Tl$_{2}$Zn$_{3}$F$_{8}$ (space group R$\bar{3}$m)
functional: HSE06
calculated E$_{g}$^dir: 5.22 eV

Fe$_{3}$Ni$_{13}$ (space group P$\bar{6}$m2)
functional: r2SCAN
spin polarization of the current (negative for minority spin): 79 %
smallest principal plasma frequency: 5.45 eV
maximum plasma frequency over all directions: 5.82 eV
electron mean free path–resistivity product λρ_0: 9.8 10⁻¹⁶ Ω m²
best-axis ρλ product: 9.2 10⁻¹⁶ Ω m²
resistivity × electron MFP, worst axis: 11.4 10⁻¹⁶ Ω m²

Y2AlSe (space group Cmcm)
functional: r2SCAN
mass density: 4.78 g/cm^3
formation energy with respect to competing phases: -39 meV per atom
cohesive energy: 4.89 eV per atom
density of states at the Fermi energy: 0.42 per eV per atom

Ba$_{8}$CoNb$_{6}$O$_{24}$ (space group P$\bar{3}$m1)
functional: r2SCAN
heat of formation: -3.11 eV per atom

Co$_{3}$Pt$_{2}$Ga$_{8}$ (space group Cmmm)
functional: r2SCAN
elastic shear modulus: 55 GPa
Young's modulus: 145 GPa

Li$_{3}$Ag$_{2}$ (space group P4/mmm), (001) surface
functional: RPA, on RPBE's structures
CO adsorption energy (RPA): -0.82 eV

CaFe2O4-type BaGd$_{2}$O$_{4}$, (302) surface
functional: r2SCAN
surface energy σ: 1.04 J/m2

Y$_{3}$ZnN (space group Pnma), neutral V$_{\mathrm{N}}$ defect
functional: r2SCAN
change in total cell magnetization due to one vacancy: 0.00 Bohr magnetons

NbSe$_{2}$Br$_{2}$ (space group P$\bar{1}$), H$_{\mathrm{i}}$ defect
functional: r²SCAN+rVV10, against HSE06's band edges
energy separation between the deepest defect level and the nearest band edge: 0.80 eV
E$_{C}$ − E$_{D}$: 1.58 eV
acceptor charge transition level referenced to the VBM: 0.80 eV
ΔE$_{form}$(H_i, q = +1) at the VBM: 1.38 eV

Sr$_{3}$Ga$_{2}$O$_{6}$ (space group I4/mmm), F$_{\mathrm{i}}$ defect
functional: the study of a defect (r²SCAN, against HSE06's band edges, with one trapped carrier's self-interaction removed)
mid-gap defect formation energy in the most favourable chemical-potential limit: 0.56 eV
formation energy of interstitial F at mid-gap, referenced to elemental F: -3.66 eV

TaCuGe$_{2}$ (space group P4/nmm)
functional: r²SCAN+rVV10
elongation ratio of the Wulff shape: 1.04
flatness of the equilibrium crystal habit: 1
Wulff area fraction of the main facet family: 32 %
mean surface energy of the equilibrium morphology: 1.794 J/m2
energy of formation for a particle 5 nanometres in size: 0.024 eV per atom
sphericity (Wulff construction): 0.96

Pb7BeTi12O32 (space group Cm)
functional: HSE06+D3
heat of formation: -2.59 eV per atom

Tc$_{2}$Al (space group I4/mmm), (110) surface
functional: r2SCAN
work function φ: 4.68 eV

Ca5Dy3Mn3Ti5O24 (space group P1)
functional: HSE06
remark: 4f moments left out
maximum magnetic moment on an individual atom: 3.31 Bohr magnetons
μ_0M_s: 0.31 T

GeSb2O6 (space group Pnma), no spin
functional: r2SCAN
calculated E$_{g}$^dir: 2.17 eV

SnS$_{2}$ (space group Fd$\bar{3}$m), vanadium substituting for tin
functional: r²SCAN, against HSE06's band edges
E$_{C}$ − E$_{D}$: 1.29 eV
acceptor charge transition level referenced to the VBM: 1.15 eV
energy separation between the deepest defect level and the nearest band edge: 0.92 eV

ZrVTc (space group Imma)
functional: r2SCAN
calculated E$_{gap}$: 0.00 eV

La$_{16}$WMo$_{7}$O$_{48}$ (space group Cm)
functional: HSE06
calculated E$_{gap}$: 4.98 eV

LiTaO$_{3}$ (space group Pnma), (011) surface
functional: r2SCAN
E$_{ad}$ (intact H$_{2}$, r2SCAN): -0.12 eV

Lu$_{2}$CoAl$_{3}$ (space group P6$_{3}$/mmc)
functional: r2SCAN
average energy of a set of vacancies: 2.00 eV

Sr$_{4}$Ta$_{2}$O$_{9}$ (space group P$\bar{3}$c1)
functional: r2SCAN
elongation ratio of the Wulff shape: 1
flatness of the equilibrium crystal habit: 1.387
Wulff area fraction of the main facet family: 44 %
mean surface energy of the equilibrium morphology: 0.82 J/m2
energy of formation for a particle 5 nanometres in size: -3.128 eV per atom

PbAc2I2 (space group R-3m)
functional: r²SCAN+rVV10
cell volume per atom: 44.3 Å³ per atom

Mg27TeSe26 (space group Fm-3m)
functional: r²SCANh
heat of formation: -1.48 eV per atom

CdNi$_{2}$O$_{4}$ (space group I4$_{1}$/amd), (001) surface
functional: r²SCAN+U+rVV10
remark: may be polar
surface energy σ: 1.28 J/m2